compound, space group, system, method, calculated energy band gap [eV], expt.
Ba2SSe, R-3m, on the lattice of Pb2SSe, GGA-PBEsol, 1.35, -
YPb2SbO6, C2/m, +4.5% shear strain between [001] and [010], r2SCAN+SOC, 2.44, -
Ti-Ni compound Ti₂Ni, "I4/mmm, tetragonal", on the lattice of Ti2Au, HSE06 hybrid DFT, 0.00, -
zirconium scandium carbide (Zr₄Sc₂C₃), "C2/m, monoclinic", -, DFT-LDA, 0.00, -
Mo-Rh-Ni compound Mo₂RhNi, "P4/mmm, tetragonal", -, HSE06 hybrid DFT, 0.00, -
Cs2MgH4, I4/mmm, -, HISS, 4.45, -
Nb-Cu-Al compound Nb₃Cu₂Al, "P4/mmm, tetragonal", -, vdW-DF-cx, 0.00, -
rhombohedral cadmium metastannate, -, -, DD-r2SCANH, 3.75, band gap 3.07 eV (ilmenite)
BiMg₄SbN₆, "Cm, monoclinic", -, AM05, 0.95, -
SrNa₂AsF, "P4/mmm, tetragonal", -, GW (G0W0 from PBEsol), 1.43, -
L12 PdPt₃, -, on the lattice of Pt3Ag, HSE06 hybrid DFT, 0.00, -
Hf₃N₂O₃, "Cmcm, orthorhombic", -, RS-DDH+SOC, 4.93, -